{"compound": "AuCsSe₂", "space_group": "P4/mbm, tetragonal", "system": "pressurized to 0.5 GPa", "method": "r2SCAN", "theoretical minimum direct band gap [eV]": 1.456}